clean (110) facet of W, reaction AlMe3 → AlMe2* + Me* (AlMe3 = trimethylaluminium) at a full inhibitor layer of bis(dimethylamino)dimethylsilane (bound by SiMe2(NMe2)2 → SiC4H12N* + C2H6N*; 1.3 per nm²), 1.48 nm² cell, gas at 10 Pa by transition-state theory on rev-vdW-DF2//r2SCAN+rVV10 (remark: not checked against measurements; from a constrained structure, not a true saddle; the product can fall back, so it assumes a further step that takes 1 s; the top may be a constrained point on the way into the layer; with estimated vibrations) → log10 of the net rate per site in s⁻¹ at 150 °C, for this reaction in the absence of competing ones -9.4, log10 of the net rate per site in s⁻¹ at 250 °C, for this reaction in the absence of competing ones -10.5, log10 of the net rate per site in s⁻¹ at 350 °C, for this reaction in the absence of competing ones -11.2